AgMgInSe3 (No. 8), (010) facet, AgMgInSe3-terminated, with AgMgInSe3 beneath
functional: r2SCAN+rVV10
tensile surface stress averaged over directions: 0.5 N/m

Ca3CuIrO6 (No. 15), (010) facet, Ca2O2-terminated, with Ca beneath, from the bulk band edges
functional: r²SCAN
electron affinity: 2.79 eV

ordered ZnSiSb0.5As1.5 (No. 5), (11-1) facet, ZnSiSbAs-terminated, with ZnAs beneath, from the bulk band edges
functional: HSE06
electron affinity: 3.81 eV

ScTeSe4 (No. 12)
functional: r2SCAN+rVV10
calculated band gap with spin-orbit coupling: 0.00 eV

Mg5Pd6Si (No. 65), (001) facet, terminated by 3 Pd, with Mg2Si beneath
functional: r²SCAN
work function: 4.55 eV

CuPSe (No. 62), (010) facet, CuPSe-terminated, with CuPSe beneath
functional: r²SCAN
outer atoms move out from slab middle (Cu): -0.50 Å
outer atoms move out from slab middle (P): -0.16 Å
outer atoms move out from slab middle (Se): 0.22 Å

lisiguangite (BiCuPtS3), (010) facet, BiCuPtS3-terminated, with BiCuPtS3 beneath, from the bulk band edges
functional: r²SCAN
ionization potential: 5.24 eV

K2PdSe2 (Immm), (010) surface, ending in Se over K2Pd, from the bulk band edges
functional: r2SCAN+rVV10
ionization potential: 5.31 eV

Ag5(PO4)Se (No. 129), interstitial O (O_i), at the defect's most favorable μ limit
functional: r2SCAN with HSE06 band edges
remark: further charges may be stable
formation energy with Fermi level in mid gap: 1.60 eV

ordered Mg0.2Cd0.8Se (No. 82), Nd replacing Cd (Nd_Cd), at the defect's most favorable μ limit
functional: r2SCAN+rVV10 with HSE06 band edges
formation energy with Fermi level at valence band top (charge +1): -0.30 eV
formation energy with Fermi level at valence band top (charge 0): 1.62 eV

MnBe2 (No. 194), (10-10) facet, terminated by a half-occupied layer of Be, with 2 Be and Mn2Be beneath
functional: r²SCAN
outer atoms move out from slab middle (Be): -0.14 Å

Rb2Pt3S4 (No. 69), Rb antisite on the Pt site (Rb_Pt), Wyckoff position 8e at (0.25, 0.25, 0)
functional: HSE06
remark: further charges may be stable
transition level above valence band (0/-1): 0.43 eV
transition level below conduction band (0/-1): 1.93 eV